Calculated properties

r²SCAN+D3(BJ) predicts that BiSbSSeTe (space group C2/m, monoclinic) has an average distance between Sb and its 6 nearest neighbours of 2.915 Å and an average distance between Bi and its 6 nearest neighbours of 2.939 Å.